Computed values

| compound | system | theory | result |
|---|---|---|---|
| Pd | thin film exposing the (110) face, thickness ≈ 8 Å | DFT (PBE) | lattice parameter a 2.789 Å; lattice constant b 3.944 Å; average distance from each atom to its closest neighbor 2.712 Å; distance between the outermost atomic planes 6.784 Å |
| TaS2 | sheet | DFT (PBEsol) | lattice parameter a 3.331 Å; distance between the outermost atomic planes 3.069 Å |
| AuAg | thin film exposing the (11-20) face, thickness ≈ 7 Å | DFT (PBEsol) | lattice parameter a 4.730 Å; lattice constant b 4.964 Å; average distance from each atom to its closest neighbor 2.769 Å; distance between the outermost atomic planes 5.624 Å |
| ε-W2C | S_C (site 1 of 2), substituted fraction x = 1/9 | DFT (PBE) | lattice parameter a 5.346 Å; lattice parameter c 4.734 Å; average of the 6 shortest interatomic distances from the doping site 2.338 Å; volume change per atom 3.175 % |